Simulation summary

θ-CuGa₂ by PBE → DOS within ~0.4 eV of E_F 0.255 states/eV per atom
BiO₂Y₂ (I4/mmm, No. 139), biaxially strained by -0.75% in the ordered crystal's own (001) plane by r2SCAN+SOC → DOS within ~0.4 eV of E_F 0.123 states/eV per atom